DFT results

## SiGe [Pnma]
CHGNet 0.3.0 (machine-learned potential) results
atomic volume: 22 Å³/atom

## ThRu2B2 [Fddd], (001) surface, 7.5 Å film
r2SCAN results
mean nearest-neighbor separation: 2.185 Å
vertical distance between the film's topmost and bottommost nuclei: 6.868 Å
shortest interatomic distance: 1.975 Å

## BiSbSe$_{3}$ [#160], 2D sheet, layer count 3
optB86b-vdW results
remark: doubtful: it includes the strain energy of another functional's geometry
cleavage energy E$_{cl}$: 0.4 J/m^2

## Te, (0001) film, about 8 Å thick, with Se for the outermost Te
r²SCAN+D3(BJ) results
computed energy band gap: 0.0 eV

## Sn$_{2}$SbCl [#166], (11$\bar{2}$0) facet, slab thickness = 9.0 Å
HSE06 results
remark: doubtful: the step to a band edge, which was taken from another method's bands, may not hold here
computed E$_{g}$ (direct): 0.573 eV

## PtCoGeSi [#99], (110) facet, slab thickness = 7.0 Å
PBEsol results
γ$_{surf}$: 1.0 J/m^2

## Mo$_{2}$WS$_{5}$Se [#156], Al at the W position (Al$_{W}$), 1 out of 4
PBE+D3(BJ) results
cell length a: 3.198 Å
lattice constant c: 17.94 Å
⟨d⟩ from the doped site to its 6 NNs: 2.398 Å
relative change in volume per atom: 0.267 %

## MgSnSb2 [R3m], In substituting for Sn, 1 in 7
PET-OMat-S (machine-learned potential) results
substitutional energy: 0.0 eV

## In$_{3}$GaTe$_{2}$Se$_{2}$ [#156], Ge at the In position (Ge$_{In}$) (next to 1 In and 3 Se), 1 out of 12
PBE+D3(BJ) results
remark: doubtful: the moment doesn't fit the electron count, so bands are partly filled on this k-mesh
total magnetic moment per cell: 0.555 μ_B
maximum spin magnetic moment on a single atom: 0.057 μ_B

## ordered GeS$_{0.25}$Te$_{0.75}$ [#8], neutral F in an interstitial position (F$_{i}$), 32 atoms per supercell
r2SCAN results
computed largest gap near E$_{F}$: 0.429 eV
computed gap between the highest occupied and lowest unoccupied levels: 0.000 eV

## GaAl$_{2}$N$_{3}$ [#6]
LDA results
remark: doubtful: it includes the strain energy of another functional's geometry
ΔH$_{f}$: -1.4 eV per atom

## Ba$_{3}$Hf$_{2}$TiO$_{9}$ [#164], neutral Ba vacancy (V$_{Ba}$) (site 2 of 2), 30 atoms per supercell
PBEsol results
mean outward relaxation of the nearest neighbours around the defect: 0.034 Å
maximum atomic displacement in the host lattice: 0.125 Å